{"compound": "Ga4SbP3", "space_group": "P-43m", "method": "PBE", "ΔH_mix relative to GaP (F-43m) and GaSb (F-43m) [meV per atom]": 62.49}
{"compound": "InGa5Se6", "space_group": "Cm", "system": "sheet, 2 layers", "method": "PBE+D3(BJ)", "cleavage energy E_cl [J m⁻²]": 0.31}
{"compound": "TiAl2", "space_group": "Cmmm", "system": "(100) surface, 5.9 Å film", "method": "PBE", "density of states within about 0.2 eV of the Fermi energy [states/eV per atom]": 0.683}
{"compound": "Ga2AlP2As", "space_group": "P3m1", "system": "(11-20) surface, 3.9 Å film", "method": "PBEsol", "CBM depth below vacuum [eV]": 3.81}
{"compound": "NbWAl6", "space_group": "P4/mmm", "system": "neutral Al vacancy (V_Al) (next to 8 Al, 2 Nb and 2 W), supercell size: 32 atoms, reference: pure elements", "method": "LDA", "remark": "doubtful: it includes the strain energy of another functional's geometry", "defect formation enthalpy ΔH_f [eV]": 1.52}
{"compound": "TiMoFe2", "space_group": "P4/mmm", "method": "LDA", "total magnetic moment per atom [μB per atom]": 0.40}
{"compound": "TiS", "space_group": "P-6m2", "system": "(11-20) surface, 8.2 Å film", "method": "PBE", "vacuum work function [eV]": 3.69}
{"compound": "(010)-oriented Ta3CN2 surface", "space_group": "Amm2", "system": "film 4.6 angstroms in thickness", "method": "LDA", "vacuum work function [eV]": 4.37}